First-principles data

Crystal  Space group  Case  Method  Remark  Result
β-NiAl  -  -  PBE  -  DOS near EF (about ±0.4 eV) 0.441 states/eV per atom
IrPt  #166  neutral Ir vacancy (V(Ir)), 32-atom simulation cell  r²SCAN  -  DOS near EF (about ±0.4 eV) 1.265 states/eV per atom
Sn3Ge5  #146  -  rev-vdW-DF2  -  DOS near EF (about ±0.4 eV) 0.416 states/eV per atom
TiVGe2  #25  -  LDA  -  DOS near EF (about ±0.4 eV) 0.726 states/eV per atom
orthorhombic SrCuO2  -  -  r²SCAN  -  DOS near EF (about ±0.4 eV) 0.167 states/eV per atom
Zr2MoRh3  #166  Ta dopant on a Zr site (Ta(Zr)), in-plane biaxial strain of -1.5%, (0001) orientation (pseudocubic {111}), 1-in-8 substitution  RPBE  -  DOS near EF (about ±0.4 eV) 0.929 states/eV per atom
TiNb2TaC4  #10  -  MS2  -  DOS near EF (about ±0.4 eV) 0.323 states/eV per atom
TaN  #189  B dopant on a N site (B(N)), sublattice concentration 1/18  PBE  -  DOS near EF (about ±0.4 eV) 0.114 states/eV per atom
Hf3ZrTe5Se3  #8  -  r2SCAN+D3(BJ)  -  DOS near EF (about ±0.4 eV) 0.140 states/eV per atom
HfMn3Fe3Si4Ge2  P1  -  PBEsol  not the ground state  DOS near EF (about ±0.4 eV) 0.694 states/eV per atom; spin polarisation near the Fermi level -20.83 %; highest spin magnetic moment among all atomic sites 1.557 Bohr magnetons; enthalpy of mixing ΔH_mix from the P2 end members HfMn3Fe3Ge6 and HfMn3Fe3Si6 -5.102 meV per atom
HfTiV2Si8  #8  -  r2SCAN+D3(BJ)  -  DOS near EF (about ±0.4 eV) 0.427 states/eV per atom; enthalpy of mixing ΔH_mix from the Amm2 end members TiVSi4 and HfVSi4 13.30 meV per atom
fcc Ga  -  -  rVV10  -  DOS near EF (about ±0.4 eV) 0.390 states/eV per atom
Li3Ti8O16  P-4m2  neutral O vacancy (site 2 of 4), 27-atom cell  GFN1-xTB (tight binding)  -  DOS near EF (about ±0.4 eV) 0.557 states/eV per atom
L21 CuAuZn2  -  -  PBEsol  -  DOS near EF (about ±0.4 eV) 0.248 states/eV per atom
HfZrTi2W8  P3m1  neutral W-on-Ti antisite (next to 3 Ti, 12 W and 1 Zr), 36-atom cell  PBE  -  DOS near EF (about ±0.4 eV) 0.592 states/eV per atom
TiMo2SiC4  #156  Ta dopant on a Mo site (Ta(Mo)) (site 4 of 4), 25% Ta substitution  vdW-DF-cx  -  DOS near EF (about ±0.4 eV) 0.488 states/eV per atom
Pd5NiTe6  #164  -  PBEsol  -  DOS near EF (about ±0.4 eV) 0.579 states/eV per atom
Ta3V  Fm-3m  -  PBEsol  -  DOS near EF (about ±0.4 eV) 1.401 states/eV per atom; ħω_p (directional average) 8.243 eV; direction-averaged resistivity scaling figure of merit (ρ0λ) 4.105 10⁻¹⁶ Ω m²; alloy formation energy referenced to the Im-3m phases of vanadium and tantalum 48.72 meV per atom
PbSiGe2  R3m  Al substituting for Si, 1 in 7  PBE  -  DOS near EF (about ±0.4 eV) 0.158 states/eV per atom
TiMo2TaS8  Pmm2  neutral Mo vacancy (site 2 of 2), 24-atom cell  PBE+D3(BJ)  -  DOS near EF (about ±0.4 eV) 0.536 states/eV per atom
ThCu2  P6/mmm  Co substituting for Cu, 16.7% Co  r²SCAN  -  DOS near EF (about ±0.4 eV) 0.712 states/eV per atom
ReMoS2Se2  #12  -  PBE+D3(BJ)  -  DOS near EF (about ±0.4 eV) 0.403 states/eV per atom
Mg2Sc  #194  Al dopant on a Mg site (Al(Mg)), 6.25% Al substitution  PBEsol  -  DOS near EF (about ±0.4 eV) 1.034 states/eV per atom
VS2  #194  neutral F interstitial (F(i)), 24-atom simulation cell  LDA  -  DOS near EF (about ±0.4 eV) 0.535 states/eV per atom; spin polarisation near the Fermi level -5.81 %; net spin magnetization integrated over the cell 2.243 Bohr magnetons; highest spin magnetic moment among all atomic sites 0.622 Bohr magnetons
K2ZrWO6  #123  -  PBEsol  doubtful  DOS near EF (about ±0.4 eV) 0.084 states/eV per atom
NiCu2Au  #10  -  r²SCAN  -  DOS near EF (about ±0.4 eV) 0.601 states/eV per atom
GaAlNAs  #156  neutral N vacancy (V(N)), 36-atom simulation cell  PBE+D3(BJ)  -  DOS near EF (about ±0.4 eV) 0.195 states/eV per atom
MgAl3B8  #191  -  LDA  doubtful  DOS near EF (about ±0.4 eV) 0.104 states/eV per atom
PtPd2  I4/mmm  -  PBE  doubtful  DOS near EF (about ±0.4 eV) 1.586 states/eV per atom
C15 CaAl2  #227  neutral Al vacancy (V(Al)), 24-atom simulation cell  r²SCAN  -  DOS near EF (about ±0.4 eV) 0.455 states/eV per atom
Sn4GeCSi10  #8  -  r²SCAN  -  DOS near EF (about ±0.4 eV) 0.168 states/eV per atom
MgAg2  #71  Li dopant on a Mg site (Li(Mg)), sublattice concentration 1/9  LDA  -  DOS near EF (about ±0.4 eV) 0.266 states/eV per atom